Simulation summary

With r2SCAN+rVV10 with HSE06 band edges, we obtain for substitutional Sn on the As site in Ba₂SrAs₄ (Fdd2) (16b (0.08, 0, 0.01)) a zero-phonon line energy E_ZPL for capture of a hole by the defect with charge -1 of 0.72 eV, a relaxation energy for hole capture in charge state -1 of 0.18 eV, a mean phonon energy Eph for capture of a hole by the -1 charge state of 18 meV, a lower-bound estimate of the Huang–Rhys parameter S for hole trapping in charge state -1 of 10.1, a crossing-point barrier for nonradiative multiphonon hole capture by the center in charge state -1 of 0.42 eV and an emission peak energy for radiative hole capture in charge state -1 of 0.55 eV.
With r2SCAN with HSE06 band edges, we obtain for Sc vacancy in ScGa7N8 (Cm) a zero-phonon line energy E_ZPL for capture of a hole by the defect with charge -1 of 1.85 eV, a relaxation energy for hole capture in charge state -1 of 0.34 eV, a mean phonon energy Eph for capture of a hole by the -1 charge state of 52 meV, a lower-bound estimate of the Huang–Rhys parameter S for hole trapping in charge state -1 of 6.6, a crossing-point barrier for nonradiative multiphonon hole capture by the center in charge state -1 of 1.64 eV and an emission peak energy for radiative hole capture in charge state -1 of 1.50 eV.
Calculations on substitutional Eu on the Sr site in SrMg₃SiN₄ (I4₁/a) with r2SCAN with HSE06 band edges yield a zero-phonon line (ZPL) for electron capture at q = +1 of 2.29 eV, a lattice reorganization energy λ (e⁻ capture, initial q = +1) of 0.49 eV, a mean phonon energy ħω for electron capture at q = +1 of 64 meV, a lower limit on the Huang–Rhys factor for electron capture by a center of charge +1 of 7.7, a classical electron capture barrier ΔEb (initial charge +1) of 1.65 eV and a PL band maximum ħω_max for radiative capture of a CBM electron in charge state +1 of 1.80 eV.
Calculations on a H interstitial in WS₂ (tungsten disulfide) (P6̄m2) with r2SCAN+rVV10 with HSE06 band edges yield a zero-phonon line energy E_ZPL for capture of a hole by the defect with charge 0 of 1.08 eV, a relaxation energy for hole capture in charge state 0 of 0.67 eV, a mean phonon energy Eph for capture of a hole by the 0 charge state of 55 meV, a lower-bound estimate of the Huang–Rhys parameter S for hole trapping in charge state 0 of 12.2 and a crossing-point barrier for nonradiative multiphonon hole capture by the center in charge state 0 of 0.06 eV.